Computed values

DFT-PBEsol gives molybdenum replacing niobium at the pure screw (1/2)⟨111⟩ dislocation in Nb (columbium) [No. 229] (b = 1/2⟨111⟩, ξ ∥ ⟨111⟩, defect repeated periodically every 8.5 Å along the line) a nearest-neighbor distance of Mo at the dislocation core of 2.69 Å, a Löwdin charge on Mo at the dislocation core of 0.09 e, a separation between the most favourable binding site and the centre of the dislocation core of 8.9 Å and a percentage excess in Voronoi volume at its preferred site in the pristine core of -0.6 %.